DFT results

Calculations on bis(ethylbenzene)molybdenum adsorbed on a full inhibitor layer of trimethoxy(propyl)silane (bound by Si(nPr)(OMe)3 → SiC5H13O2* + CH3O*; 1.7 per nm²), less one molecule per cell, on bare TiN(100) surface (1.78 nm² cell) with rev-vdW-DF2//r2SCAN+rVV10 (remark: not checked against measurements; its electronic state is in doubt) yield a molecular adsorption energy (negative if bound) of -0.81 eV.
Calculations on tricarbonyl(trimethylenemethane)ruthenium adsorbed on a full inhibitor layer of butylphosphonic acid (bound by BuPO3H2 + OH* → PC4H10O3* + H2O; 5.4 per nm²) on amorphous Al2O3 surface with an OH density of 7.2 nm⁻² (1.11 nm² cell) with r2SCAN+rVV10 (remark: not checked against measurements; one patch of a glass that a learned potential made; the reference layer relaxed to a lower form; the slab has a lower form) yield a molecular adsorption energy (negative if bound) of -0.57 eV.
With r2SCAN+rVV10, we obtain for (cyclopentadienyl)trimethoxohafnium adsorbed on bare W(110) surface (1.13 nm² cell) a molecular adsorption energy (negative if bound) of -3.86 eV.
Calculations on 3-hexyne adsorbed on SiOCH model surface of methylated a-SiO2 (2.8 Si-CH3/nm², 1.4 OH/nm²) (1.45 nm² cell) with HSE06-D3(BJ)//r2SCAN+rVV10 (remark: not checked against measurements; one patch of a glass that a learned potential made; the slab may have a lower form) yield a molecular adsorption energy (negative if bound) of -0.85 eV.
Calculations on tetrakis(dimethylamido)hafnium adsorbed on a full inhibitor layer of trichloro(propyl)silane (bound by Si(nPr)Cl3 → SiC3H7Cl2* + Cl*; 2.0 per nm²), less one molecule per cell, on bare Cu(111) surface (1.48 nm² cell) with rev-vdW-DF2//r2SCAN+rVV10 (remark: not checked against measurements) yield a molecular adsorption energy (negative if bound) of -1.11 eV.
Calculations on dicarbonyl(methylcyclopentadienyl)(nitrosyl)molybdenum adsorbed on a full inhibitor layer of acetic acid (bound by AcOH + NH2* → C2H3O2* + NH3; 4.3 per nm²) on amorphous Si3N4, surface groups: 4.3 NH2/nm² + 4.3 NH/nm² (1.16 nm² cell) with rev-vdW-DF2//r2SCAN+rVV10 (remark: not checked against measurements; one patch of a glass that a learned potential made; the slab has a lower form) yield a molecular adsorption energy (negative if bound) of -0.75 eV.
With optB88-vdW//r2SCAN+rVV10, we obtain for HfCl4 adsorbed on a full inhibitor layer of benzotriazole (bound by benzotriazole → C6H5N3*; 1.9 per nm²), less one molecule per cell, on bare Ru(0001) surface (1.57 nm² cell) (remark: not checked against measurements) a molecular adsorption energy (negative if bound) of -2.67 eV.
Calculations on H2 adsorbed on a full inhibitor layer of acetic acid (bound by AcOH + OH* → C2H3O2* + H2O; 6.7 per nm²) on amorphous HfO2 surface with an OH density of 6.7 nm⁻² (1.19 nm² cell) with rev-vdW-DF2//r2SCAN+rVV10 (remark: r2SCAN+rVV10 missed its lab check on layers' densities and losses; one patch of a glass that a learned potential made) yield a molecular adsorption energy (negative if bound) of -0.10 eV.
Calculations on tetrakis(dimethylamido)hafnium adsorbed on a full inhibitor layer of acetic acid (bound by AcOH → C2H3O* + O* + ½ H2; 3.9 per nm²), less one molecule per cell, on bare Mo(110) surface (1.54 nm² cell) with r2SCAN+rVV10 (remark: not checked against measurements) yield a molecular adsorption energy (negative if bound) of -1.76 eV.
Calculations on HfCl4 adsorbed on a full inhibitor layer of pyridine (bound by pyridine → C5H4N* + H*; 3.8 per nm²) on clean C54-TiSi2(001) surface (1.57 nm² cell) with rev-vdW-DF2//r2SCAN+rVV10 (remark: not checked against measurements; the slab has a lower form) yield a molecular adsorption energy (negative if bound) of -0.53 eV.
With optB88-vdW//r2SCAN+rVV10, we obtain for tetrakis(dimethylamido)titanium adsorbed on a full inhibitor layer of butanethiol (bound by BuSH + OH* → C4H9S* + H2O; 2.7 per nm²), less one molecule per cell, on amorphous TiO2 surface with an OH density of 4.1 nm⁻² (1.46 nm² cell) (remark: not checked against measurements; one patch of a glass that a learned potential made) a molecular adsorption energy (negative if bound) of -1.69 eV.